DFT results

the Cd2ZnBeTe4 (102) surface in #82 was studied in GGA-PBEsol, where its surface energy equals 0.33 J/m².